According to optPBE-vdW, Cd2Be3STe4 in No. 160 has a computed lowest direct bandgap of 0.516 eV.

At the HSE06+D3(BJ) level, ZrSe2I2 in No. 12 shows a computed bandgap of 1.74 eV.